First-principles data

When an As_Si center in β-Si3N4 (q = -1, As relaxed into a vacancy–As_i-like complex, phonon–electron scattering omitted, n_def = 1 × 10^20 cm^-3, directional avg.) is calculated with PBEsol (partly with r²SCAN force constants) + T-matrix and Boltzmann transport (remark: the same calculation in r2SCAN missed its lab check on dopants that give free carriers; the defect's scattering is probably a little low; may not be converged in the phonon mesh; this method makes the pure crystal's conductivity far too high; a defect's relative effect may be much too large), the relative decrease in lattice thermal conductivity κL at room temperature is 58 %.
When an isolated neutral Br–Sb atom pair (head-on impact, CM-frame energies, lowest electronic state obtained) is calculated with scalar-relativistic Hartree-Fock (remark: not checked against measurements), the distance of closest approach at 1 eV is 2.048 Å, the distance of closest approach at 3 eV is 1.939 Å, the distance of closest approach at 10 eV is 1.740 Å, the distance of closest approach at 30 eV is 1.496 Å, the distance of closest approach at 100 eV is 1.189 Å and the distance of closest approach at 300 eV is 0.926 Å.
We ran HSE06 ΔSCF on r²SCAN+rVV10 geometries on an In atom (in C2H7InNO; bonded to O and N, and to 2 O of the surface) of the adsorbed product of the step O-In(NMe2)2* + H2O → O-In(NMe2)(OH)* + HNMe2 (earlier: In(NMe2)3 monomer binds at O-H and loses NMe2 as HNMe2) on amorphous InGaZnO4 bearing 6.9 OH groups per square nanometer (coverage = 0.86/nm2) (remark: its lab check passed, but had no case like this; one small patch, and a learned potential made the glass; the surface is metastable, as it has a lower form; the product may have lower forms) and found that its In 3d5/2 chemical shift referenced to the substrate's own In 3d5/2 line is 0.97 eV.
When the reaction O-H* + Hf(MeCp)2Me2 → O-Hf(MeCp)2Me* + CH4 (Hf(MeCp)2Me2 = dimethylbis(methylcyclopentadienyl)hafnium) on amorphous SiO2 with 4.1 OH per nm² (1.45 nm² cell, gas at 10 Pa) is calculated with transition-state theory on HSE06-D3(BJ)//r²SCAN+rVV10 (remark: r2SCAN+rVV10 missed its lab check on sticking probabilities; one patch of a glass that a learned potential made; the slab has a lower form), the log10 of the net turnover frequency in s⁻¹ at 150 °C, neglecting competing reactions is 3.8, the log10 of the net turnover frequency in s⁻¹ at 250 °C, neglecting competing reactions is 3.0, the log10 of the net turnover frequency in s⁻¹ at 350 °C, neglecting competing reactions is 2.2 and the log10 of the net turnover frequency in s⁻¹ at 450 °C, neglecting competing reactions is 1.6.
We ran ωB97M-V//ωB97X-D3(BJ) on the gas-phase dissociative ionization e⁻ + BMe2(NMe3) → BMe(NMe3)⁺ + CH3 + 2 e⁻ (remark: not checked against measurements) and found that its 0 K thermochemical limit for the reaction is 8.92 eV.
When the reaction Si2H6(g) + H* → SiH3* + SiH4(g) (exchange with a surface group; the molecule's Si atom gives one of its own H atoms to the leaving group, and takes the surface's) at a surface Si atom that is rebonded to a step on H-covered Si(001)-2×1 with rebonded SB steps (4.73 nm² cell) is calculated with transition-state theory on r²SCAN+rVV10 (remark: not checked against measurements), the base-10 logarithm of the rate constant (s⁻¹) at 800 °C, with the adsorbed state as the initial state is 4.4 and the base-10 logarithm of the rate constant (s⁻¹) at 1000 °C, with the adsorbed state as the initial state is 5.7.
When Zr3In (space group Pm-3m) (r2SCAN lattice parameters and atomic positions) is calculated with PBEsol + Boltzmann transport with a constant mean free path (remark: not checked against measurements), the three-axis-averaged transverse orbital Δρ/ρ(0) at Bℓ = 100 T nm (ℓ the mean free path) is 1.6 %, the three-axis-averaged transverse orbital Δρ/ρ(0) at Bℓ = 1000 T nm (ℓ the mean free path) is 31 %, the longitudinal orbital MR (three-axis average, field × mean free path = 100 T nm) is 0.85 % and the longitudinal orbital MR (three-axis average, field × mean free path = 1000 T nm) is 11 %.
We ran rev-vdW-DF2//r²SCAN+rVV10 on the reaction Ru(tmm)(CO)3 → Ru(tmm)(CO)2* + CO (Ru(tmm)(CO)3 = tricarbonyl(trimethylenemethane)ruthenium) at a full inhibitor layer of acetic acid (bound by AcOH + OH* → C2H3O2* + H2O; 4.1 per nm²), less one molecule per cell, on a-MoO3 with 4.1 OH/nm² (Mo native oxide model) (slab cell with a surface area of 1.46 nm²) (remark: not checked against measurements; a structure isn't fully relaxed; one patch of a glass that a learned potential made; the reference layer relaxed to a lower form) and found that its reaction energy with the products still adsorbed, referenced to the separated reactants is 0.61 eV.
When gaseous BMe(NMe3) (name: methyl(trimethylamine)boron) is calculated with binary-encounter-Bethe (BEB) theory on Hartree-Fock orbitals with an ωB97M-V threshold (remark: not checked against measurements), the total electron impact ionisation cross-section at 50 eV is 15.9 Å², the total electron impact ionisation cross-section at 70 eV is 16.5 Å², the total electron impact ionisation cross-section at 100 eV is 15.9 Å², the total electron impact ionisation cross-section at 200 eV is 12.3 Å², the total electron impact ionisation cross-section at 500 eV is 7.14 Å² and the total electron impact ionisation cross-section at 1000 eV is 4.31 Å².
When a Mo_Cd center in hexagonal CdSe is calculated with DD-RSH-CAM, the ZPL position for electron capture by a center of charge +2 is 1.13 eV, the E_rel (e⁻ capture at q = +2) is 0.50 eV, the average phonon energy ⟨ħω⟩ for electron trapping at a defect of charge +2 is 22 meV, the S (Huang–Rhys, lower bound) for e⁻ capture at q = +2 is 22.9, the configuration-coordinate crossing-point barrier for electron capture by the +2 charge state is 0.19 eV and the peak emission energy Eem for electron capture at charge +2 (if radiative) is 0.63 eV.
We ran r2SCAN meta-GGA on B at the Ru(0001)/N-terminated WC-type TaN(0001) coincidence interface (substituting for Ru 1.5 Å from the interface plane, one solute atom per 1.01 nm², matched at 16:13 surface cells, rotated by 13.9°, TaN strained by 2.2% and 2.2%) (remark: not checked against measurements; an idealized interface, with no sites tried inside the TaN) and found that its ΔE_seg from a bulk Ru interstitial site (negative = attractive) is -0.42 eV.
When single Cr atom on S-deficient freestanding monolayer 1H-WS2, two neighbouring S atoms removed from the top surface (at the highest point of the minimum-energy path through the sheet) is calculated with r²SCAN+rVV10, the out-of-plane position relative to the sheet centre plane is -0.06 Å, the Cr Bader charge is 0.79 e, the Hirshfeld moment on Cr is 1.08 μ_B, the total spin magnetic moment is 0 μ_B, the shortest Cr–S distance d_min is 2.26 Å and the shortest Cr–W distance d_min is 2.31 Å.
When Ru on Mo's site in MoSi2 (space group I4/mmm) is calculated with RPBE on r²SCAN geometries (remark: not checked against measurements; may not be converged with the cell's size), the E_sol(Ru), μ_Ru = E_bulk(Ru), μ_Mo = E_bulk(Mo) is 0.53 eV.
When the reaction MoO(OH)N* → MoON* + OH* on Mo/N-terminated β-Mo2N(001) is calculated with optB88-vdW//rev-vdW-DF2 (remark: the same calculation in rev-vdW-DF2 missed its lab check), the ETS − EIS, with the adsorbed reactant as initial state is 1.07 eV.
When Zr5Sn3Si (space group P6_3/mcm) (r2SCAN lattice parameters and atomic positions) is calculated with LAK, the average Fermi velocity is 3.97 ×10⁵ m/s.
We ran transition-state theory on r²SCAN+rVV10 on the etch step *MoO2 + *Cl → MoO2Cl(g) (the Mo is an adatom, and takes Cl from the terrace) on Mo(110) with 5.4 Cl per nm² on its terrace (1.12 nm² cell) (remark: not checked against measurements; a lower path may exist; the products lie above the transition state) and found that its log k (k in s⁻¹) for barrier crossing from the initial state at 25 °C is 9.8, its log k (k in s⁻¹) for barrier crossing from the initial state at 250 °C is 11.0 and its log k (k in s⁻¹) for barrier crossing from the initial state at 600 °C is 11.7.
When a-SiOₓ, x = 1.75, with a single Zn interstitial (q = +1 e, Fermi level in mid-gap, arithmetic mean over the global-minimum sites of the cells) is calculated with DD-PBE0 on r²SCAN geometries (remark: not checked against measurements; the glass is a bond-switching model), the E_sol vs. isolated Zn atom is 1.37 eV.
We ran rev-vdW-DF2 on the decomposition of surface-bound CH3OH to surface-bound CH3O and hydrogen adatom on Ru(0001) and found that its d(O–H) at the transition state for the bond being cleaved is 1.43 Å, its TS imaginary mode frequency with a frozen slab (absolute value) is 1166 cm-1, its Q_ads^TS (Bader, net) is -0.35 e and its change in forward activation energy on including zero-point energy is -0.24 eV.
We ran HSE06 on r²SCAN geometries on an O atom (bonded to 3 In and 1 Zn; 3.54 Å from the defect) at interstitial H (charge +1; as a hydroxyl; nearest metals Zn at 2.2 Å, Zn at 2.6 Å, In at 2.6 Å, In at 2.7 Å and In at 2.8 Å) in amorphous In-Ga-Zn oxide (In:Ga:Zn = 4:2:3) (remark: such values missed their lab check; a learned potential made the glass) and found that its ¹⁷O NMR quadrupolar coupling parameter C_Q is 2.20 MHz.
We ran r2SCAN meta-GGA on a v_O center in cubic Sc2O3 (ground-state structure at each charge state q) (remark: not checked against measurements) and found that its minimum principal component of the elastic dipole tensor, charge state +2, Fermi level at the valence band maximum (positive for expansion) is 1.0 eV, its intermediate principal value of the elastic dipole tensor (positive = expansive) for charge state +2, Fermi level at the VBM is 3.6 eV and its largest principal elastic dipole component, q = +2, Fermi level referenced to and set at the VBM (positive sign for lattice dilation) is 6.3 eV.
We ran ωB97M-V without VV10//ωB97X-D3(BJ) on gaseous Zr(NEt2)4 (name: tetrakis(diethylamido)zirconium) and found that its dipole moment is 0.61 D.
When the loss of Cl⁻ from SiFClI on gas-phase electron attachment to leave neutral SiFI is calculated with CCSD(T)//ωB97X-D3(BJ) (remark: not checked against measurements), the 0 K thermochemical limit for the reaction is -0.73 eV.
We ran ωB97X-D3(BJ) on gaseous InClBr2 (name: dibromochloroindium) and found that its zero-point energy EZP is 0.074 eV.
When the reaction IrHF5* → IrF5* + H* on Ir(111) is calculated with r²SCAN+rVV10//rev-vdW-DF2 (remark: the same calculation in rev-vdW-DF2 missed its lab check), the ETS − EIS, with the adsorbed reactant as initial state is 0.07 eV.
We ran r²SCAN+rVV10 on initially bare wurtzite ZnO(10-10), after replacing 0.7 O per nm² by 2 F each (1.34 nm² cell) and found that its valence band maximum of the slab relative to vacuum is -6.16 eV and its lowest empty electronic level of the slab, measured from vacuum is -4.88 eV.
When water-induced In–As bond scission in aqueous InCl2(H2O)-AsH2 (a molecular model of InAs) (+3 explicit H2O, pure H2O, hydrolysis) is calculated with ωB97M-V/C-PCM//B3LYP-D4 (remark: this method missed its lab check; the change with temperature is unreliable; the metal has fewer neighbors than in many solids, so may react far more easily than its film; the metal may hold too few waters; ωB97M-V's barriers on metals are below measured ones), the log10 of the Eyring rate constant per bond (s⁻¹) in pure water at 80 °C is -3.3 and the log10 of the Eyring rate constant per bond (s⁻¹) in pure water at 160 °C is -2.0.
We ran GGA-PBEsol on a (001) superlattice of perovskite SrTiO3 and SrZrO3 (1 and 1 cation planes in turn, stress-free) (remark: not checked against measurements) and found that its energy of formation from the perovskites, 0.5 SrTiO3 + 0.5 SrZrO3 is 67.3 meV per formula unit.
We ran CCSD(T)//ωB97X-D3(BJ) on gaseous TaMeCl2 (name: dichloro(methyl)tantalum) (remark: not checked against measurements; a ground state's spin is unsure) and found that its IE_v is 7.47 eV, its adiabatic IE is 7.17 eV, its VEA is 1.11 eV, its EA_ad is 1.21 eV and its E(neutral) − E(anion) at the anion's equilibrium geometry is 1.40 eV.
We ran HSE06 hybrid DFT on an O vacancy near the interface of Hf0.5Zr0.5O2/SiO2 on the Si(001) substrate (2.8 Å into the amorphous Hf0.5Zr0.5O2 from interface 3, the second interface of SiO2 with Hf0.5Zr0.5O2, at a site bonded to 1 Hf + 3 Zr) (remark: one site in one model; shallow levels aren't counted; the defect moves or rebonds away from this site; a lower structure may be missing) and found that its stable charge state q for EF = EV (Si) is 2 e and its defect charge state with the Fermi level at the Si conduction band edge is 0.00 e.
When the reaction O-H* + HfCp(OMe)3 → O-Hf(OMe)3* + CpH (HfCp(OMe)3 = (cyclopentadienyl)trimethoxohafnium) at a full inhibitor layer of bis(dimethylamino)dimethylsilane (bound by SiMe2(NMe2)2 + H* → SiC4H12N* + C2H7N; 1.7 per nm²), less one molecule per cell, on amorphous HfO2 surface bearing 6.7 OH groups per nm² (slab cell with a surface area of 1.19 nm²) is calculated with r²SCAN+rVV10 (remark: one patch of a glass that a learned potential made), the net Bader charge of the reacting O atom at the TS is -1.30 e, the net Bader charge of the reacting H atom at the TS is 0.40 e, the net Bader charge of the reacting Hf atom at the TS is 2.66 e and the net Bader charge of the reacting C atom at the TS is -0.18 e.
When the reaction Si-Si + H2O → Si-OH + H-Si of one molecule with one Si-Si bond in a-Si:H with 10 at.% H (H12Si108 model) (at a 2.37 Å bond chosen as representative, where the Si under attack is bound to 4 Si and the departing Si to 4 Si, the latter's back bonds at 90°, 96° and 116° to the bond) is calculated with rev-vdW-DF2 on r²SCAN+rVV10 geometries (remark: not checked against measurements; a learned potential made the glass; some cells of the glass have a lower form), the E(pre-reaction complex) − E(empty glass) − E(free molecule) is 1.33 eV.
When v_O-N_O in β-Ga2O3 (space group C2/m) (charge +2, spin 1/2, on the O site with 4 Ga at a mean 2.01 Å and the O site with 3 Ga at a mean 1.87 Å, about C1 symmetry, nucleus: O with 3 Ga at 1.82 to 1.99 Å, 2.57 Å from the atom with the most spin) is calculated with DD-PBE0 on HSE06 geometries, the a_iso(¹⁷O) is -37.8 MHz, the ¹⁷O anisotropic HFCC A_aniso (A∥ = A_iso + 2A_aniso) is -9.95 MHz, the ¹⁷O quadrupole coupling constant is 4.33 MHz and the N↑ − N↓ in the atom's Voronoi cell is 0.058 electrons.